Simulation summary

| compound | case | theory | result |
|---|---|---|---|
| diamond(100)-(2×1), with one H on each dimer atom | recoil ejection of H from the surface, kick along the outward normal to the H atom, which has 1 H-C bond to the surface and is outermost, 1.01 nm² cell at 0 K, one trajectory after a recoil of 4.908 eV | r2SCAN molecular dynamics | upward displacement of the H atom at 1.88 fs 0.53 Å; upward displacement of the H atom at 4.46 fs 1.05 Å; upward displacement of the H atom at 8.46 fs 1.56 Å; upward displacement of the H atom at 14.17 fs 2.07 Å |
| hydroxylated α-Al$_2$O$_3$(0001) with 15.3 bridging OH per nm² | recoil ejection of H from the surface, kick along the outward normal to the H atom, which has 1 H-O bond to the surface and is outermost, 1.37 nm² cell at 0 K, one trajectory after a recoil of 5.321 eV | r2SCAN molecular dynamics | upward displacement of the H atom at 1.87 fs 0.53 Å; upward displacement of the H atom at 4.96 fs 1.03 Å; upward displacement of the H atom at 10.49 fs 1.52 Å; upward displacement of the H atom at 17.9 fs 2.01 Å; upward displacement of the H atom at 26.05 fs 2.51 Å |